Simulation summary

At the HSE level, BaKHI2 (space group P4/nmm) shows a theoretical band gap of 4.06 eV. At the HSE level, CrIn2Se4 (space group Imma) shows a theoretical band gap of 0.00 eV. At the r2SCAN+rVV10 level, CsMgP (space group P4/nmm) shows a theoretical band gap of 1.54 eV. According to HSE, CrO2F4 (space group P-1) has a theoretical band gap of 0.78 eV. At the HSE level, As2Se2S (space group C2/m) shows a theoretical band gap of 1.20 eV. In experiments on As2Se2S (amorphous), the optical gap is 1.62 eV (298 K, photon energy where absorption coefficient is about 8 cm-1, optical transmission). According to r2SCAN+rVV10, Cu2BiBr6 (space group C2/m) has a theoretical band gap of 0.00 eV. According to HSE, NpTm3K3S8 (space group R-3m) (remark: 4f levels left out) has a theoretical band gap of 2.98 eV. According to HSE, Ga2MnI2Br6 (space group C2/m) has a theoretical band gap of 3.65 eV. At the HSE level, BiAg5Te6 (space group C2/m) shows a theoretical band gap of 0.00 eV. At the r²SCAN level, Ag2PdCa3 (space group Cmmm) shows a theoretical band gap of 0.00 eV. At the HSE level, LaCoN (space group P42/mmc) shows a theoretical band gap of 0.00 eV. According to r2SCAN+rVV10, Cs3Ce2ThS6 (space group C2/m) has a theoretical band gap of 0.00 eV. At the HSE level, WVBaO6 (space group C2) shows a theoretical band gap of 2.85 eV. At the HSE level, OsO(PO4) (space group C2/c) shows a theoretical band gap of 1.90 eV. According to HSE, Pt3Te8 (space group R-3) has a theoretical band gap of 0.00 eV. According to HSE, TiInSr2S5 (space group Cmc2_1) has a theoretical band gap of 2.41 eV. At the r2SCAN+rVV10 level, Pu3NaCl8 (space group R-3m) shows a theoretical band gap of 0.00 eV. According to HSE, Zr2HfCa3N6 (space group C2/m) has a theoretical band gap of 1.41 eV. According to HSE, Cu3InO6 (space group Cmmm) has a theoretical band gap of 1.85 eV. According to r2SCAN+rVV10, C13H9IN2O6 (space group P-1) has a theoretical band gap of 2.26 eV. At the HSE level, trirutile VTa2O6 shows a theoretical band gap of 1.57 eV. At the HSE level, C3H4KN3O4 (space group C2/m) shows a theoretical band gap of 5.97 eV. At the HSE level, Ir4Cu3CaO12 (space group Im-3) shows a theoretical band gap of 0.00 eV. According to HSE, Fe2YbP2 (space group I4/mmm) has a theoretical band gap of 0.00 eV.